Calculated properties

We ran PBE on Bi4O4SeTe (C2/m) (+3% [001] uniaxial strain) and found that its lattice constant a is 13.16 Å, its unit-cell edge length b is 3.932 Å, its c lattice constant is 8.190 Å, its D_calc is 9.087 g cm⁻³, its mean nearest-neighbour (NN) spacing is 2.550 Å and its shortest O–neighbor distance in the first coordination shell is 2.337 Å.